1. Os₂Al₃-type Ru₂Al₃(110) with 7.7 O atoms/nm², randomly deposited and annealed, mean of 2 realizations, slab cross-section 155 Å²: r2SCAN (remark: not checked against measurements) fraction of reflected electrons that keep their in-plane wavevector 0.54, fraction of electrons reflected into another band 0.51
2. MnP-type PtSi(010) with 15.0 O atoms/nm², randomly deposited and annealed, mean of 2 realizations, slab cross-section 134 Å²: r2SCAN (remark: not checked against measurements) fraction of reflected electrons that keep their in-plane wavevector 0.38, fraction of electrons reflected into another band 0.53